First-principles data

crystal	symmetry	theory	remark	mixing energy relative to Cs₂Pb₂Sn₂O₇ and Rb₂Pb₂Sn₂O₇ in the P3̄ structure [meV/atom]
CsRbPb₂Sn₂O₇	No. 143	PBE	doubtful: it includes the strain energy of another functional's geometry	0.991